Computed values

When gaseous LaF2 (name: lanthanum difluoride) is calculated with ωB97M-V//ωB97X-D3(BJ), the proportion of La 6s character in the vertically ionised molecular orbital is 67 %, the proportion of La 5d character in the vertically ionised molecular orbital is 21 %, the fraction of the vertically ionized orbital outside the occupied free-atom shells is 12 % and the root-mean-square (RMS) radius of the orbital from which the electron is removed in vertical ionization is 2.3 angstrom.